{"compound": "ring scission of cyclo[CCCCHCH]* giving the open chain CCHCHCC* on Al-terminated RuAl(100)", "method": "RPBE//rev-vdW-DF2", "transition-state energy relative to the adsorbed reactant [eV]": 1.66}
{"compound": "B-substituted 4H-SiC (P63mc, 2.78% of Si atoms replaced, dopant density 1.3×10²¹ cm⁻³)", "system": "charge-neutral periodic doping, hexagonal site bonded to 4 carbon atoms, cell fixed to the undoped r2SCAN lattice, dopant site symmetry 3m, no spin-orbit interaction", "method": "TASK on r2SCAN geometries", "remark": "not checked against measurements; another form is close in energy, and other methods may prefer it", "p/NA": 1}
{"compound": "GaMe2Cl adsorbed on hydroxylated α-Al2O3(0001), with 15.3 bridging OH per nm²", "system": "intact molecule, surface coverage 0.73 nm^-2", "method": "RPBE-D3//r2SCAN+rVV10", "remark": "not checked against measurements; counts from the monomer, though the vapour can be largely dimers", "adsorption energy, negative when adsorption is favourable [eV]": -1.29}
{"compound": "wurtzite ZnO with Cd on 50% of the cation sites", "system": "stress-free, one quasi-random Zn24Cd24O48 cell, uniform polarization reversal through the layered hexagonal structure", "method": "LDA", "remark": "not checked against measurements", "barrier height for polarization switching [meV per formula unit]": 71.5, "energy of the switched state relative to the initial state, with the dopant sites unchanged [meV per formula unit]": 0.4}
{"compound": "otherwise adsorbate-free InP(001) in the 2×4 mixed-dimer structure", "system": "reaction CH3* + H* → CH4(g) (recombinative desorption) at the two atoms of one dimer (In-CH3 and P-H), 2.77 nm² surface cell", "method": "ωB97M-V//r2SCAN+rVV10", "remark": "r2SCAN+rVV10 missed its lab check on barriers", "forward reaction barrier, Ea,fwd [eV]": 1.84, "reverse activation energy from the adsorbed products [eV]": 2.01}
{"compound": "Co", "space_group": "P63/mmc", "system": "cleavage on the (10-10) plane, cut between atomic planes 1.42 Å apart", "method": "PBEsol", "traction at a rigid opening displacement of 0.15 Å [GPa]": 21.9, "traction at a rigid opening displacement of 0.3 Å [GPa]": 33.1, "traction at a rigid opening displacement of 0.45 Å [GPa]": 37.3, "traction at a rigid opening displacement of 0.52 Å [GPa]": 37.5, "traction at a rigid opening displacement of 0.6 Å [GPa]": 37.2, "traction at a rigid opening displacement of 0.8 Å [GPa]": 33.5}
{"compound": "cubic AsB", "system": "Si(As)", "method": "DD-RSH-CAM", "remark": "this method missed its lab check", "highest stable charge state [e]": 0.00, "lowest stable net charge [e]": -1}
{"compound": "amorphous InGaZnO4", "system": "O atom (bonded to 1 In and 3 Zn; 3.06 Å from the defect) at an O vacancy (charge 0; the missing O was bonded to 3 In; nearest metals In at 1.7 Å, In at 1.8 Å, In at 2.1 Å, Zn at 3.1 Å and In at 3.2 Å)", "method": "r2SCAN", "remark": "such values missed their lab check; a learned potential made the glass", "¹⁷O quadrupole coupling constant (C_Q) [MHz]": -1.33, "EFG asymmetry parameter η": 0.83}
{"compound": "(Gd, Ta) co-doped monoclinic HfO₂ (P21/c) with 3.12% Gd and 3.12% Ta on the cation sites", "system": "0 GPa, Hf₃₀GdTaO₆₄ quasirandom supercell, single configuration", "method": "r2SCAN+rVV10", "remark": "not checked against measurements", "BH [GPa]": 184, "Hill-averaged shear modulus [GPa]": 103}
{"compound": "C", "space_group": "Fd-3m", "system": "Mn on C's site, charge -1, no free-carrier scattering, 1e20 defects/cm³, 300 K, relaxation-time approximation", "method": "HSE06 (partly with r2SCAN force constants) + T-matrix and Boltzmann transport", "remark": "the same calculation in r2SCAN missed its lab check on dopants that give free carriers; from a small supercell, whose images affect the defect strongly", "frequency below which phonons carry 50% of the heat [THz]": 5.3, "MFP below which phonons contribute 50% of the lattice thermal conductivity [nm]": 1400}
{"compound": "dissociation of adsorbed SiClN(C(CH₃)(NCH(CH₃)₂))(CH(CH₃)₂) into adsorbed iPr-amd and adsorbed SiCl on Co/Si-terminated CoSi₂(110)", "system": "iPr-amd: N,N'-diisopropylacetamidinate", "method": "RPBE//rev-vdW-DF2", "remark": "not checked against measurements", "energy of reaction with all species adsorbed separately [eV]": -1.02}
{"compound": "amorphous Ta₂O₅ with a surface OH density of 4.7 nm⁻²", "system": "band of the Ta-O stretch of OH bonded to Ta (mixed with the bend of OH bonded to Ta; the lower in wavenumber of 2 such; one mode per cell), cell area 1.3 nm²", "method": "rev-vdW-DF2", "remark": "not checked against measurements; one small patch, and a learned potential made the glass; less sure, as it couples to atoms that were held", "infrared intensity per cell for polarization perpendicular to the surface [km/mol]": 24}